Crystal	System	Method	Remark	Result
amorphous Ga-Zn oxide (Ga:Zn = 1:1)	Ga atom (bonded to 4 O; 3.22 Å from the defect) at an O vacancy (charge 0; the missing O was bonded to 2 Ga and 1 Zn; nearest metals Ga at 1.6 Å, Zn at 1.7 Å, Ga at 2.8 Å, Zn at 3.0 Å and Ga at 3.2 Å)	HSE06 on r²SCAN geometries	such values missed their lab check; a learned potential made the glass	quadrupole interaction constant C_Q of the ⁷¹Ga nucleus 14.2 MHz
amorphous Ga-Zn-O with Ga:Zn = 2:1	Ga atom (bonded to 4 O at 1.83 to 1.90 Å) (the 2nd highest in coupling of 3 such), quenched, defect-free, sample ID 6	HSE06 on r²SCAN geometries	such values missed their lab check; a learned potential made the glass	quadrupole interaction constant C_Q of the ⁷¹Ga nucleus 12.8 MHz
amorphous In-Ga-O with In:Ga = 3:1	Ga atom (bonded to 4 O; 3.80 Å from the defect) at an O vacancy holding one H (charge +1; as H on metal; the missing O was bonded to 2 In and 2 Ga; nearest metals Ga at 1.9 Å, In at 2.3 Å, Ga at 2.4 Å, In at 2.5 Å and Ga at 3.4 Å)	LAK on r²SCAN geometries	such values missed their lab check; a learned potential made the glass; the structure isn't a minimum in HSE06; includes a lasting rearrangement of the glass	quadrupole interaction constant C_Q of the ⁷¹Ga nucleus -11.5 MHz
amorphous In-Ga-O with In:Ga = 1:2	Ga atom (bonded to 4 O; 3.88 Å from the defect) at an O vacancy (charge 0; the missing O was bonded to 3 Ga; nearest metals Ga at 1.5 Å, In at 2.2 Å, Ga at 2.8 Å, Ga at 2.9 Å and Ga at 3.4 Å)	r²SCAN	such values missed their lab check; a learned potential made the glass	quadrupole interaction constant C_Q of the ⁷¹Ga nucleus 23.2 MHz; η_Q 0.76
a-InGaZnO (In:Ga:Zn = 1:4:1)	Ga atom (with a share of the trapped electrons; neighbours O at 1.86, 1.91 and 2.05 Å; nearest metal Zn at 2.39 Å; 3.89 Å from the defect) at an O vacancy holding one H (charge -1; as H on metal; the missing O was bonded to 1 In, 1 Ga and 2 Zn; nearest metals Zn at 1.9 Å, Zn at 2.0 Å, Ga at 2.2 Å, In at 2.2 Å and Ga at 3.4 Å)	HSE06 on r²SCAN geometries	such values missed their lab check; a learned potential made the glass; metals trap two of the electrons, and in HSE06 such forms are almost never as stable as charge +1; includes a lasting rearrangement of the glass	quadrupole interaction constant C_Q of the ⁷¹Ga nucleus 26.0 MHz; η_Q 0.82
a-InGaZnO (In:Ga:Zn = 2:3:1)	Ga atom (bonded to 4 O; 2.53 Å from the defect) at interstitial H (charge -1; as H on metal; nearest metals Ga at 1.5 Å, Ga at 2.5 Å, Ga at 2.7 Å, In at 2.9 Å and In at 3.2 Å)	r²SCAN	such values missed their lab check; a learned potential made the glass; usually not the lowest form at this charge	quadrupole interaction constant C_Q of the ⁷¹Ga nucleus -22.3 MHz; η_Q 0.52
amorphous Ga-Zn-O with Ga:Zn = 5:1	Ga atom (bonded to 5 O; 2.96 Å from the defect) at an O vacancy (charge +2; the missing O was bonded to 3 Ga and 1 Zn; nearest metals Ga at 1.9 Å, Ga at 2.3 Å, Zn at 2.5 Å, Ga at 2.8 Å and Ga at 3.0 Å)	LAK on r²SCAN geometries	such values missed their lab check; a learned potential made the glass; includes a lasting rearrangement of the glass	quadrupole interaction constant C_Q of the ⁷¹Ga nucleus -14.3 MHz
amorphous In-Ga-O with In:Ga = 1:5	Ga atom (bonded to 4 O; 3.67 Å from the defect) at an O vacancy holding one H (charge +1; as H on metal; the missing O was bonded to 1 In and 2 Ga; nearest metals Ga at 1.6 Å, Ga at 2.0 Å, In at 2.5 Å, Ga at 3.3 Å and Ga at 3.6 Å)	HSE06 on r²SCAN geometries	such values missed their lab check; a learned potential made the glass	quadrupole interaction constant C_Q of the ⁷¹Ga nucleus 23.2 MHz
a-Ga2O3	Ga atom (neighbours O at 1.89, 1.91, 1.91, 1.96 and 2.05 Å; nearest metal Ga at 2.86 Å; 2.16 Å from the defect) at an O vacancy (charge +2; the missing O was bonded to 4 Ga; nearest metals Ga at 2.1 Å, Ga at 2.2 Å, Ga at 2.3 Å, Ga at 2.5 Å and Ga at 3.4 Å)	HSE06 on r²SCAN geometries	such values missed their lab check; a learned potential made the glass	quadrupole interaction constant C_Q of the ⁷¹Ga nucleus 15.2 MHz; η_Q 0.51
amorphous Ga-Zn oxide (Ga:Zn = 1:2)	Ga atom (bonded to 4 O; 2.62 Å from the defect) at interstitial H (charge +1; as a hydroxyl; nearest metals Ga at 2.3 Å, Zn at 2.4 Å, Ga at 2.4 Å, Ga at 2.6 Å and Zn at 2.7 Å)	r²SCAN	such values missed their lab check; a learned potential made the glass	quadrupole interaction constant C_Q of the ⁷¹Ga nucleus 18.2 MHz; η_Q 0.38
a-InGaZnO (In:Ga:Zn = 1:1:4)	Ga atom (bonded to 5 O; to 4 O without the defect; 2.71 Å from the defect) at interstitial H (charge +1; as a hydroxyl; nearest metals Zn at 2.3 Å, Ga at 2.6 Å, Ga at 2.7 Å, In at 2.9 Å and Zn at 2.9 Å)	HSE06 on r²SCAN geometries	such values missed their lab check; a learned potential made the glass	quadrupole interaction constant C_Q of the ⁷¹Ga nucleus 27.6 MHz
amorphous In-Ga-O with In:Ga = 1:1	Ga atom (bonded to 4 O; 3.98 Å from the defect) at an O vacancy (charge +2; the missing O was bonded to 1 In and 2 Ga; nearest metals Ga at 2.2 Å, Ga at 2.3 Å, In at 2.5 Å, Ga at 2.8 Å and Ga at 3.6 Å)	r²SCAN	such values missed their lab check; a learned potential made the glass	quadrupole interaction constant C_Q of the ⁷¹Ga nucleus 8.3 MHz; η_Q 0.77
a-InGaZnO (In:Ga:Zn = 1:2:1)	Ga atom (bonded to 4 O; 3.09 Å from the defect) at interstitial H (charge +1; as a hydroxyl; nearest metals Ga at 2.5 Å, Zn at 2.5 Å, Zn at 2.6 Å, In at 2.8 Å and Ga at 3.0 Å)	HSE06 on r²SCAN geometries	such values missed their lab check; a learned potential made the glass	quadrupole interaction constant C_Q of the ⁷¹Ga nucleus -14.7 MHz
a-InGaZnO (In:Ga:Zn = 1:3:2)	Ga atom (neighbours O at 1.83, 1.85, 1.86 and 1.87 Å; nearest metal Ga at 2.81 Å; 2.18 Å from the defect) at an O vacancy (charge +2; the missing O was bonded to 2 Ga and 1 Zn; nearest metals Ga at 2.0 Å, Zn at 2.2 Å, Ga at 2.2 Å, Ga at 2.9 Å and Ga at 2.9 Å)	LAK on r²SCAN geometries	such values missed their lab check; a learned potential made the glass	quadrupole interaction constant C_Q of the ⁷¹Ga nucleus 19.2 MHz; η_Q 0.25
a-InGaZnO (In:Ga:Zn = 1:3:6)	Ga atom (bonded to 4 O; 3.80 Å from the defect) at interstitial H (charge -1; as H on metal; nearest metals Zn at 1.6 Å, Zn at 1.8 Å, Zn at 2.6 Å, Ga at 2.9 Å and Ga at 3.4 Å)	LAK on r²SCAN geometries	such values missed their lab check; a learned potential made the glass; usually not the lowest form at this charge; includes a lasting rearrangement of the glass	quadrupole interaction constant C_Q of the ⁷¹Ga nucleus 13.8 MHz
a-InGaZnO (In:Ga:Zn = 3:2:1)	Ga atom (bonded to 4 O; 2.52 Å from the defect) at interstitial H (charge -1; as a hydroxyl; nearest metals Ga at 2.4 Å, Ga at 2.5 Å, Zn at 2.5 Å, In at 2.7 Å and In at 2.7 Å)	r²SCAN	such values missed their lab check; a learned potential made the glass; it may ionize in a larger cell; metals trap two of the electrons, and in HSE06 such forms are almost never as stable as charge +1	quadrupole interaction constant C_Q of the ⁷¹Ga nucleus 18.4 MHz; η_Q 0.81
amorphous In-Ga-O with In:Ga = 2:1	Ga atom (bonded to 6 O; 3.64 Å from the defect) at an O vacancy holding two H (charge 0; as two H on metals; the missing O was bonded to 2 In and 2 Ga; nearest metals In at 1.9 Å, Ga at 2.1 Å, In at 2.1 Å, Ga at 2.9 Å and Ga at 3.4 Å)	HSE06 on r²SCAN geometries	such values missed their lab check; a learned potential made the glass; includes a lasting rearrangement of the glass	quadrupole interaction constant C_Q of the ⁷¹Ga nucleus 24.5 MHz